DFT results

We ran PBEsol (partly with r2SCAN force constants) + T-matrix on Zn-site Al (AlZn) in zinc telluride (charge state +1) (remark: not checked against measurements; the defect's scattering is probably a little low; a charged defect's resonance can depend on the cell's size) and found that its lowest resonant phonon-scattering frequency, sharp or broad, from the scattering phase shifts is 2.3 THz.

We ran ωB97M-V/SMD//B3LYP-D4 on Si(SiH₃)F₂-H + OH⁻ + N(CH₃)₄⁺ (aq), Si-H bond cleavage (Si cluster) (reactants plus 3 explicit H2O, preformed etchant complex conc. 1 M, associative mechanism) (remark: this method missed its lab check; in ωB97M-V/SMD it lies below a neighboring minimum, so is no barrier from that side) and found that its ΔG(TS3, 2 H transfers) vs. separated reactants at 25 °C is -0.1 kJ mol⁻¹.

We ran r2SCAN on Cu on the Ta site at the (101̄2) twin boundary in WC-type TaN (optimal segregation site, A = 0.69 nm² per solute atom) and found that its distance from the Cu solute to the nearest N atom is 2.32 Å, its distance from the Cu solute to the nearest Ta atom is 2.80 Å, its net atomic charge of the Cu solute (Bader) is -0.13 e and its Voronoi atomic volume of segregated Cu is 14.9 Å³.

When wurtzite GaN with Nd on 25% of the cation sites (stress-free, one quasi-random Ga36Nd12N48 cell, uniform polarization reversal through the layered hexagonal structure) is calculated with LDA (remark: the same calculation in r2SCAN+rVV10 missed its lab check; real films switch at far lower fields), the intrinsic coercive field for forward switching, from the steepest slope of the energy path is 29.4 MV/cm and the theoretical intrinsic coercivity from the steepest slope of the polarization-reversal path, backward is 28.0 MV/cm.